4H-silicon carbide, Zn(C) defect, 4H, C(h) site, charge state +1, 3 unpaired electrons, free-carrier scattering neglected, defect concentration 1×10²⁰ cm⁻³
functional: PBEsol (partly with r²SCAN force constants) + T-matrix and Boltzmann transport
remark: the same calculation in r2SCAN missed its lab check on dopants that give free carriers; the defect's scattering is probably a little low; leaves out scattering by the defect's spin or reorientation; from a small supercell, whose images affect the defect strongly
mean phonon-defect scattering rate (2 THz): 1.1 ns⁻¹
mean phonon-defect scattering rate (3 THz): 20 ns⁻¹
mean phonon-defect scattering rate (4 THz): 540 ns⁻¹
mean phonon-defect scattering rate (6 THz): 55 ns⁻¹
mean phonon-defect scattering rate (8 THz): 120 ns⁻¹
mean phonon-defect scattering rate (12 THz): 130 ns⁻¹